DFT results

rutile GeO2 (space group P42/mnm), Si on Ge's site next to a vacancy of O, charge +1, spin 1/2, about C2v symmetry, nucleus: Ge with 6 O at 1.87 to 1.91 Å, 3.42 Å from the atom with the most spin, mean of 4 alike
functional: r²SCAN on HSE06 geometries
remark: this charge is never the stable one
e²qQ/h of ⁷³Ge: 16.2 MHz
Voronoi spin population of the atom: 0.005 electrons